First-principles data

Nb4AsP3 [Pmm2], neutral vacancy on the niobium sublattice (site 6 of 6), 32-atom cell, chemical potentials of the pure elements / PET-MAD-S 1.6+D3(BJ) (machine-learned potential) / formation enthalpy 3.8 eV
CuRh5Fe4(1 0 1) slab [P4/mmm], slab thickness = 8.8 Å / r2SCAN+rVV10 / net magnetic moment μ 1.9 μB per atom